Formula & Space group & System & Method & Photon energy of the first bright exciton, with its try's spin-orbit shift [eV] \\
\hline
HfTi3O8 & P-1 & - & derived from HSE06, and from the Bethe-Salpeter equation (on r2SCAN's bands, from G0W0's gap), with any spin-orbit correction & 3.72 \\
KCa3GaAl2Ge3O14 & Cm & - & derived from HSE06, and from the Bethe-Salpeter equation (on r2SCAN's bands, from G0W0's gap), with any spin-orbit correction & 5.77 \\
Dy4Mg2ZrGeO12 & P-1 & gap: G0W0 & derived from HSE06, and from the Bethe-Salpeter equation (on r2SCAN's bands, from G0W0's gap), with any spin-orbit correction & 6.03 \\
monoclinic Rb$_{3}$SbF$_{6}$ & P2$_{1}$/c & gap: G0W0 & derived from HSE06, and from the Bethe-Salpeter equation (on r2SCAN's bands, from G0W0's gap), with any spin-orbit correction & 5.30 \\
rhombohedral Rb$_{7}$Na$_{3}$Er$_{4}$(IO$_{3}$)F$_{21}$ & R3 & - & derived from HSE06, and from the Bethe-Salpeter equation (on r2SCAN's bands, from G0W0's gap), with any spin-orbit correction & 6.16 \\
rhombohedral Li$_{3}$Sr$_{2}$InO$_{4}$ & R3m & gap: G0W0 & the Bethe-Salpeter equation (on r2SCAN's bands, from G0W0's gap), with any spin-orbit correction & 2.37 \\